{"formula": "amorphous SiO2 with 4.1 OH per nm²", "case": "reaction [C7H5O2]* + Ru(tmm)(CO)3 → [C7H5O2]Ru(tmm)(CO)2* + CO (Ru(tmm)(CO)3 = tricarbonyl(trimethylenemethane)ruthenium) at a full inhibitor layer of benzoic acid (bound by PhCOOH + OH* → C7H5O2* + H2O; 3.4 per nm²), less one molecule per cell,, 1.45 nm² cell", "xc": "optB88-vdW//r2SCAN+rVV10", "remark": "not checked against measurements; an unconfirmed saddle; one patch of a glass that a learned potential made; the slab has a lower form", "apparent activation energy relative to the separated reactants [eV]": 0.64, "energy barrier with respect to the adsorbed state [eV]": 1.72}
{"formula": "aminated monoclinic HfO2(001), with 3.8 bridging NH2 and 3.8 bridging OH per nm²", "case": "reaction N-H* + MoO2Cl2 → N-MoO2Cl* + HCl at a full inhibitor layer of aniline (bound by aniline + NH2* → C6H6N* + NH3; 3.8 per nm²), less one molecule per cell,, 1.06 nm² cell", "xc": "optB88-vdW//r2SCAN+rVV10", "remark": "not checked against measurements; the slab has a lower form", "ΔE, separated reactants → adsorbed products [eV]": -0.95, "ΔEr for non-interacting reactants going to non-interacting products [eV]": -0.31}